According to r2SCAN, Al1 Ir5 Zr2 [No. 55] has a free-carrier plasma energy without interband screening of 2.85 eV, a lowest of the three principal unscreened plasma energies of 2.48 eV, a lowest volume plasmon energy E_p of 14.80 eV, a solar absorptance of an opaque sample of 45 %, a daylight transmittance of a 10 nm film of 17 % and a width of the hyperbolic region of 0.00 eV.
At the r2SCAN level, Hf1 Sb1 Zr1 [No. 62] shows a free-carrier plasma energy without interband screening of 2.85 eV, a lowest of the three principal unscreened plasma energies of 2.52 eV, a lowest volume plasmon energy E_p of 17.32 eV, a solar absorptance of an opaque sample of 47 %, a daylight transmittance of a 10 nm film of 27 % and a width of the hyperbolic region of 0.00 eV.
According to r2SCAN, Rh1 S3 Tl1 U1 [No. 63] has a N_6s(E_F) of Tl in states/(eV·Tl atom) of 0.012, a N_6p(E_F) of Tl in states/(eV·Tl atom) of 0.087, a N_4d(E_F) of Rh in states/(eV·Rh atom) of 0.70, a N_6d(E_F) of U in states/(eV·U atom) of 0.14, a N_5f(E_F) of U in states/(eV·U atom) of 1.39 and a N_3p(E_F) of S in states/(eV·S atom) of 0.14.
According to r2SCAN, LaFeGe3 [I4mm] has a lightness (L*) of 79, a redness (a*) of -2, a CIE 1976 b* coordinate of 1 and a CIE 1976 a,b chroma of 3.
At the r2SCAN level, B1 La2 Ni1 Pt6 [No. 166] shows a n(Pt 5d) per atom summed over filled states of 8.9, an E_F-referenced center of mass of the occupied Pt 5d partial DOS of -3.45 eV, a n(B 2p) per atom summed over filled states of 2.7 and an E_F-referenced center of mass of the occupied B 2p partial DOS of -5.33 eV.
According to r2SCAN+U, KCdNpBr6 [P-31c] has a principal EFG component V_zz at the Br site of -12.5 ×10²¹ V/m², an electric field gradient asymmetry η at the bromine nucleus of 0.74, a magnitude of C_Q(Br) of 93.6 MHz and a highest ν_NQR(Br) of 50.9 MHz.
At the r2SCAN+U level, pyrochlore Tl2Mn2O7 shows an average on-site plus induced spin moment μ_s per Mn of 3 μ_B.
At the r2SCAN level, ScPt2 [I41/amd] shows a mean imaginary part of the interband dielectric function from 800 to 2500 nm of 24.